{"compound": "antipolar o-phase of HfO₂ with space group P 2_1/b 2_1/c 2_1/a (Pbca)", "system": "clamped to the polar phase's (011) plane at -2% biaxial strain, in its own lowest orientation", "method": "r2SCAN", "remark": "not checked against measurements", "shortest pseudocubic lattice parameter [Å]": 5.007, "intermediate pseudocubic lattice parameter [Å]": 5.051, "longest pseudocubic axis [Å]": 5.142}
{"compound": "antipolar orthorhombic (Pbca) ZrO2 with Sr on 6.25% of the cation sites and compensating vacancies on 3.12% of the O sites, with the dopants filling adjacent cation planes in turn, normal to the polar phase's c axis", "system": "stress-free, Zr30Sr2O62 cell", "method": "PBEsol", "remark": "not checked against measurements", "shortest pseudocubic lattice parameter [Å]": 5.050, "intermediate pseudocubic lattice parameter [Å]": 5.123, "longest pseudocubic axis [Å]": 5.258}
{"compound": "antipolar HfO₂ (Pbca, No. 61) with 6.25% N occupancy of the anion positions and 3.12% of the O positions unoccupied to compensate", "system": "stress-free, Hf32O58N4 cell", "method": "r²SCAN+rVV10", "remark": "not checked against measurements", "shortest pseudocubic lattice parameter [Å]": 5.009, "intermediate pseudocubic lattice parameter [Å]": 5.073, "longest pseudocubic axis [Å]": 5.196}
{"compound": "monoclinic (P21/c) HfO2 with Y on 12.5% of the cation sites and Nb on 12.5% of the cation sites", "system": "stress-free, one quasi-random Hf24Y4Nb4O64 cell", "method": "r2SCAN", "remark": "not checked against measurements", "shortest pseudocubic lattice parameter [Å]": 5.134, "intermediate pseudocubic lattice parameter [Å]": 5.204, "longest pseudocubic axis [Å]": 5.316}